Task: estimate the r2SCAN+rVV10 result for wurtzite GaN in P6_3mc, no. 186.
Answer: D_calc 6.15 g/cm^3 and energy of cohesion 4.63 eV atom⁻¹
In the lab, it shows a density of 6.15 g/cm³ (298 K) and a cohesive energy of 4.48 eV per atom (wurtzite).

Task: estimate the DFT-PBEsol result for NaPdH2 in P4/mmm, no. 123.
Answer: ΔHf -0.29 eV atom⁻¹

Task: estimate the DFT-r2SCAN result for SrSn2As2 in R-3m.
Answer: localised surface plasmon Q factor (−ε1/ε2) for 532 nm light 0.00, R at 532 nm 46 % and luminous transmittance in daylight (10 nm film) 25 %

Q: What does r2SCAN+rVV10 give for SrAgPb in P6_3/mmc, no. 194?
A: The ΔHf is -0.44 eV atom⁻¹.